unsupported 8-cation-layer Hf$_{0.5}$Zr$_{0.5}$O$_{2}$ (100) slab cleaved from the tetragonal P42/nmc phase, Miller indices referred to a 3.6 × 3.6 × 5.2 Å cell, alternating Hf and Zr planes, 1 HF adsorbed per 37 Å² cell on each surface by one-shot HSE06 on r²SCAN+rVV10 orbitals and geometries (remark: not checked against measurements) => energy of the crystal that it was cut from relative to the bulk monoclinic (P21/c) phase 125.5 meV per cation
freestanding HfO$_{2}$ membrane with (111) faces and 5 cation layers, derived from the polar oIII polymorph (Pca2_1), polar axis ∥ c, 4 O_ads (peroxide)/45 Å² on each face by r²SCAN on r²SCAN+rVV10 geometries (remark: not checked against measurements) => energy of the crystal that it was cut from relative to the bulk monoclinic (P21/c) phase 61.7 meV per cation
unsupported (010) nanosheet comprising 6 cationic layers of orthorhombic Pbcn-ZrO$_{2}$, hkl in the 5.0 × 5.6 × 5.2 Å cell setting, 1 H$_{2}$O/26 Å² adsorbed on each face by r²SCAN+rVV10 (remark: not checked against measurements) => energy of the crystal that it was cut from relative to the bulk monoclinic (P21/c) phase 142.5 meV per cation